DFT results

Task: estimate the transition-state theory on HSE06-D3(BJ)//r²SCAN+rVV10 result for the reaction O-H* + Ru(PhEt)(Et-chd) → O-Ru(PhEt)(Et-chd·H)* (Ru(PhEt)(Et-chd) = (1-ethyl-1,4-cyclohexadiene)(ethylbenzene)ruthenium) at a full inhibitor layer of (dimethylamino)trimethylsilane (bound by SiMe3(NMe2) + H* → SiC3H9* + C2H7N; 2.8 per nm²) on a-SiO2 with an OH site density of 4.1 sites/nm² (surface cell area 1.45 nm², p = 10 Pa) (remark: not checked against measurements; a higher saddle may lie on the way; a spectator ligand has slipped on or left its metal; an unconfirmed saddle; crowded by its periodic images; one patch of a glass that a learned potential made; the product can fall back, so it assumes a further step that takes 1 s; the slab has a lower form; with estimated vibrations).
Answer: log10(r_net / s⁻¹) per site at 150 °C, competing reactions neglected -44.9, log10(r_net / s⁻¹) per site at 250 °C, competing reactions neglected -39.5 and log10(r_net / s⁻¹) per site at 350 °C, competing reactions neglected -35.8